Calculations on cluster of 6 Mn atoms on Ta(110) (most stable isomer not lying flat on the surface) with r2SCAN+rVV10 yield a shortest Mn-Mn distance in the cluster of 2.53 Å, a distance to the nearest surface Ta atom of 2.59 Å, a cluster charge by Bader (QTAIM) partitioning of -0.31 e, a net Hirshfeld spin moment of the cluster of 15.6 Bohr magnetons and an adhesion energy relative to the free cluster frozen in its supported geometry (positive = bound) of 13.48 eV.